(100)-oriented La₄Ag₃Sn surface (#139), film 8.1 angstroms in thickness; DFT (LDA); density of states within about 0.2 eV of the Fermi level 1.079 states/eV per atom
PdCo2NiGe2 (P3m1), (11-20) surface, 6.0 Å film; DFT-PBEsol; density of states within about 0.2 eV of the Fermi level 0.903 states/eV per atom; spin polarisation near the Fermi level -28.25 %; largest spin moment on one atom 0.936 μB
La₆InSn₂ (#189); DFT (LDA); density of states within about 0.2 eV of the Fermi level 1.433 states/eV per atom
(112̄0)-oriented Fe₂Co₂Ni surface (#160), film 4.9 angstroms in thickness; AM05; density of states within about 0.2 eV of the Fermi level 1.239 states/eV per atom; spin polarisation near the Fermi level -65.80 %; largest spin moment on one atom 3.057 μB